DFT results

rhombohedral Al6IrNi6Si2 in R3m, spin-restricted by DFT-r2SCAN → cell volume per atom 12.4 Å^3/atom
tetragonal BeZnO2 in P41212 by DFT-r2SCAN → cell volume per atom 9.3 Å^3/atom